Crystal & Space group & Theory & Result \\
\hline
intermetallic Cs$_3$Au$_3$Ga & C2/m & DFT-r2SCAN & states at the Fermi level per eV per atom of its element (Au 5d) 0.042; states at the Fermi level per eV per atom of its element (Ga 4s) 0.081; states at the Fermi level per eV per atom of its element (Ga 4p) 0.98 \\
Ti6VMn2 & C2/m & DFT-r2SCAN & states at the Fermi level per eV per atom of its element (Ti 3d) 1.01; states at the Fermi level per eV per atom of its element (V 3d) 0.47; states at the Fermi level per eV per atom of its element (Mn 3d) 0.58 \\
intermetallic TaNbFe & I4mm & DFT-r2SCAN & states at the Fermi level per eV per atom of its element (Ta 5d) 0.35; states at the Fermi level per eV per atom of its element (Nb 4d) 0.45; states at the Fermi level per eV per atom of its element (Fe 3d) 0.25 \\
calcium palladium antimonide (CaPd$_5$Sb$_2$) & Immm & DFT-r2SCAN & states at the Fermi level per eV per atom of its element (Ca 3d) 0.33; states at the Fermi level per eV per atom of its element (Pd 4d) 0.45; states at the Fermi level per eV per atom of its element (Sb 5s) 0.050; states at the Fermi level per eV per atom of its element (Sb 5p) 0.73 \\